DFT results

Au1 Pt2 Sr6 (space group P-31m, #162) (-2.4% biaxial strain in the (0001) plane) was studied in MS-PBEl, where its strain energy equals 6.906 meV per atom and its mean in-plane stress σ∥ (positive = tensile) equals -1.133 GPa.
Al3 Ga1 P4 (space group Pmm2, #25) (-1.5% biaxial strain in the (100) plane) was studied in PBEsol, where its strain energy equals 5.281 meV per atom and its mean in-plane stress σ∥ (positive = tensile) equals -2.718 GPa.